Calculated properties

1. rhombohedral Th<sub>2</sub>SbP in R-3m: r2SCAN meta-GGA volume 28.7 Å³/atom